## α-cristobalite SiO2(101) slab with 4.9 single Si–OH groups per square nanometer of surface, reaction O-H* + SnMe4 → O-SnMe3* + CH4 (first ligand exchange), 1.63 nm² cell
rev-vdW-DF2//r2SCAN+rVV10 results
remark: not checked against measurements
reactant adsorption energy (negative if bound): -0.43 eV
final-state energy with the by-product desorbed, referenced to the isolated reactants: -1.23 eV
reaction energy ΔE_r before product desorption, referenced to the separated reactants: -1.36 eV
gaseous product desorption energy: 0.13 eV

## Si(100)-2×1 fully terminated by H–Si–Si–H dimers, reaction Si-H* + SiMe3(NHSiMe3) → Si-NHSiMe3* + SiHMe3 (ligand's swap with surface hydrogen), 1.18 nm² cell
r2SCAN+rVV10 results
remark: not checked against measurements
reactant adsorption energy (negative if bound): -0.50 eV
final-state energy with the by-product desorbed, referenced to the isolated reactants: -0.02 eV
reaction energy ΔE_r before product desorption, referenced to the separated reactants: -0.40 eV
gaseous product desorption energy: 0.38 eV